DFT results

CrMoS₄ [P6̄m2] by DFT-r2SCAN => Weiss temperature -1200 K
RbGeON [Pca2₁] by DFT-HSE06 => theoretical band gap 4.3 eV
KIBr [I4/mmm] by r2SCAN+rVV10 => minimum I–I interatomic distance 2.80 angstrom, shortest I–Br bond length 3.12 angstrom, shortest K–Br bond length 3.26 angstrom
CsGd₂CuSeS₃ [Cmcm] by r2SCAN+rVV10 => mean Bader atomic volume of cesium 33.1 Å³, mean Bader atomic volume of gadolinium 17.0 Å³, mean Bader atomic volume of copper 13.6 Å³, mean Bader atomic volume of selenium 37.9 Å³, mean Bader atomic volume of sulfur 27.5 Å³
Sr₂GaGeTe₅ [Cmc2₁] by r2SCAN+rVV10 => volume per atom 32 Å3/atom
Sr₄ScTi₃O₁₂ [Im3̄m] by DFT-r2SCAN => real part of the dielectric function at 633 nm 4.4, imaginary permittivity ε″ at 633 nm 0.05
CsCrP2Se3S4 [C2] by r2SCAN+rVV10 => formation energy relative to the convex hull 1 meV per atom, atomization energy per atom 3.57 eV atom⁻¹, crystallographic density Dx 3.46 g cm⁻³
TaMnFeCo [F4̄3m] by DFT-r2SCAN => Ta 5d contribution to N(EF) in states per eV per Ta atom 0.45, Mn 3d contribution to N(EF) in states per eV per Mn atom 0.26, Fe 3d contribution to N(EF) in states per eV per Fe atom 0.36, Co 3d contribution to N(EF) in states per eV per Co atom 0.20
Li₄Pa₃Se₈ [R3̄m] by r2SCAN+rVV10 => ΔHf -1.5 eV atom⁻¹
MnRuIr3 [C2/m] by DFT-r2SCAN => Mn 3d contribution to N(EF) in states per eV per Mn atom 0.49, Ru 4d contribution to N(EF) in states per eV per Ru atom 1.06, Ir 5d contribution to N(EF) in states per eV per Ir atom 0.79
HgIn₂ThBr₆ [P1] by r2SCAN+rVV10 => mean Bader atomic volume of mercury 32.3 Å³, mean Bader atomic volume of indium 26.8 Å³, mean Bader atomic volume of thorium 21.2 Å³, mean Bader atomic volume of bromine 37.5 Å³
HfMoO4 [I41/amd] by DFT-HSE06 => maximum absolute site-projected moment within Mo spheres 1.29 μ_B
Ag₃OsBr₂F₆ [C2/m] by DFT-r2SCAN => average Ag Bader charge 0.62 e, average Os Bader charge 2.72 e, average Br Bader charge -0.42 e, average F Bader charge -0.62 e
TlIn2VCl6 [P21/c] by r2SCAN+U+rVV10 => volume per atom 27 Å3/atom
CaBiF5 [P21/c] by r2SCAN shifted to the HSE06 gap with spin–orbit coupling => refractive index in the long-wavelength limit 1.67, ε_inf 2.78, n(589 nm) 1.69, birefringence in the long-wavelength limit 0.054, optical birefringence at 589 nm 0.057, Abbe number 43
Ti5Ir3 [P4/mmm] by DFT-r2SCAN => ratio of absorption cross-section to particle volume for a small sphere suspended in water at wavelengths of 400 to 700 nm 9.8 μm²/μm³, ratio of absorption cross-section to particle volume for a small sphere suspended in water at wavelengths of 700 to 1350 nm 3.7 μm²/μm³
Sr2Cu3ZnSb4 [P-4m2] by DFT-r2SCAN => average Sr Bader charge 1.43 e, average Cu Bader charge -0.13 e, average Zn Bader charge 0.24 e, average Sb Bader charge -0.68 e
Li2Ti2O5 [C2/m] by DFT-r2SCAN => electron effective mass mn* (density of states) 3.5 m₀, effective density of states in the conduction band at 300 K 1.7e+20 per cm³, energy distance from the lowest conduction band to the next 0.73 eV, hole effective mass mh* 2.6 m₀, valence-band density-of-states effective mass 6.1 m₀, NV (300 K) 3.7e+20 per cm³
Zr₄NbTe₄ [I4/m] by DFT-r2SCAN => resistivity × MFP, worst axis 43.6 ×10⁻¹⁶ Ω m²
BaAgCoF₆ [P1] by r2SCAN+U => bulk modulus divided by modulus of rigidity 2.03, longitudinal sound velocity vL 3.49 km s⁻¹, vt 1.91 km s⁻¹, mean sound velocity vm 2.13 km s⁻¹, Debye temp. 264 K, minimum lattice contribution to the thermal conductivity 0.71 W m⁻¹ K⁻¹
CaTi(PO₄)₂ [C2/c] by DFT-r2SCAN => energy separation ΔE to the next valence band 0.00 eV
Cs2ReI5Br [I4mm] by r2SCAN+rVV10 => formation energy relative to the convex hull 6 meV per atom, atomization energy per atom 2.99 eV atom⁻¹, crystallographic density Dx 5.37 g cm⁻³, energy of formation including the spin-orbit interaction -0.936 eV atom⁻¹
Gd₂Ge₂O₇ (gadolinium pyrogermanate) [Fd3̄m] by DFT-r2SCAN => Weiss temperature -24 K
NbV2Au2 [I4/mmm] by DFT-r2SCAN => Nb 4d PDOS per atom integrated over occupied states 4.4, occupied Nb 4d band centre relative to EF -2.26 eV, V 3d PDOS per atom integrated over occupied states 3.8, occupied V 3d band centre relative to EF -1.87 eV, Au 5d PDOS per atom integrated over occupied states 9.6, occupied Au 5d band centre relative to EF -5.02 eV
C₆H₄N₂O₆ [P2₁/c] by r2SCAN with spin–orbit coupling => valence-band spin splitting 0.00 meV, linear spin-splitting coefficient for holes 0.00 eV Å, SOC-induced conduction-band spin splitting 0.00 meV, spin-splitting coefficient α for conduction electrons 0.00 eV Å
RaCoO2Br [Cmcm] by DFT-HSE06 => maximum absolute site-projected moment within Co spheres 1.73 μ_B
Mg₂(Se₂O₅)(SeO₃) [P1̄] by r2SCAN shifted to the HSE06 gap => n(589 nm) at 41° from the b axis 1.82, refractive index at 589 nm in a direction 49° from the a axis 1.88, refractive index at 589 nm in a direction 42° from the a axis 2.00
Sc6RuTe2 [P-62m] by DFT-r2SCAN => volume per atom 22 Å3/atom
Ba₂YO₃Br [P4/nmm] by DFT-r2SCAN => shortest Y–O bond length 2.14 angstrom, shortest Ba–O bond length 2.49 angstrom, shortest Y–Br bond length 3.24 angstrom
TaV₂AuN [P4/mmm] by DFT-r2SCAN => absolute local spin moment on V including SOC 1.40 μ_B
Ca₆N₂Se₃ [R3̄c] by DFT-r2SCAN => ab-plane effective electron mass 0.29 m₀, electron effective mass along c 0.43 m₀
Rb3Mn2GeCl9 [P-3m1] by r2SCAN+U+rVV10 => effective mass of holes in the a–b plane 0.94 m₀, hole effective mass along [001] 6.5 m₀